compound, space group, system, functional, result
chalcopyrite CuBSe2, -, Hg atom occupying a B lattice site (Hg_B), "r²SCAN, against HSE06's band edges", "acceptor level position above Ev 0.13 eV; deepest defect energy level (above the VBM or below the CBM, whichever is closer) 0.13 eV"
HfTiSi4O12, C2, -, DFT-HSE06, formation enthalpy -3.06 eV per atom